Q: What does r2SCAN on HSE06 geometries give for the N-N pair (N_i–N_i) in monoclinic HfO2 (charge -1, spin 1/2, about Ci symmetry, nucleus: O with 4 Hf at 2.13 to 2.35 Å, 2.57 Å from the atom with the most spin, mean of 2 alike)?
A: The ¹⁷O quadrupolar coupling constant CQ is 0.54 MHz and the ∫(ρ↑ − ρ↓) dV over the atom's Voronoi cell is 0.002 electrons.

Q: What does r2SCAN on HSE06 geometries give for Al on Si's site next to Ge on Si's site in alpha-quartz SiO2 in P3221 (charge 0, spin 1/2, about C1 symmetry, nucleus: O with 1 Ge at 1.80 Å and 1 Al at 1.84 Å, with the most spin) (remark: HSE06, which gave the structure, may spread the hole too far)?
A: The ¹⁷O quadrupolar coupling constant CQ is -8.06 MHz and the ∫(ρ↑ − ρ↓) dV over the atom's Voronoi cell is 0.602 electrons.